Task: estimate the GGA-PBEsol result for MnCo2Al3 in P4/mmm.
Answer: enthalpy of formation -0.50 eV atom⁻¹